Computed values

## 3C-silicon carbide (F4̄3m), magnesium-for-silicon substitution, 3C polytype, charge +1, spin 3/2, about Td symmetry, nucleus: Si with 4 C at 1.88 to 1.89 Å, 3.42 Å from the atom with the most spin, mean of 12 alike
PBEsol on HSE06 geometries results
remark: the isotropic part lacks core polarization
isotropic ²⁹Si hyperfine coupling a: 1.36 MHz
axial ²⁹Si hyperfine coupling b (A∥ = a + 2b): -0.08 MHz

## alpha-quartz silica (P3₂21), carbon-for-oxygen substitution complexed with a potassium interstitial defect, charge +1, spin 1, about C1 symmetry, nucleus: Si with 3 O at 1.59 to 1.63 Å and 1 C at 1.82 Å, 1.82 Å from the atom with the most spin
DD-PBE0 on HSE06 geometries results
remark: the isotropic part lacks core polarization
isotropic ²⁹Si hyperfine coupling a: 34.5 MHz
axial ²⁹Si hyperfine coupling b (A∥ = a + 2b): 1.71 MHz

## diamond cubic silicon (Fd3̄m), substitutional sulfur complexed with substitutional selenium, charge +1, spin 1/2, about C3v symmetry, nucleus: Si with 4 Si at 2.35 to 2.37 Å, 3.79 Å from the atom with the most spin, mean of 6 alike
HSE results
remark: probably depends on the cell's size; sensitive to the k-mesh; the isotropic part lacks core polarization
isotropic ²⁹Si hyperfine coupling a: -13.4 MHz
axial ²⁹Si hyperfine coupling b (A∥ = a + 2b): -0.56 MHz

## zinc-blende SiGe (F4̄3m), yttrium-for-silicon substitution, an ordered alloy, charge 0, spin 1/2, about Cs symmetry, nucleus: Si with 4 Ge at 2.38 to 2.41 Å, 5.28 Å from the atom with the most spin, mean of 2 alike
r²SCAN on HSE06 geometries results
remark: sensitive to the k-mesh; the isotropic part lacks core polarization
isotropic ²⁹Si hyperfine coupling a: -6.11 MHz
axial ²⁹Si hyperfine coupling b (A∥ = a + 2b): -0.64 MHz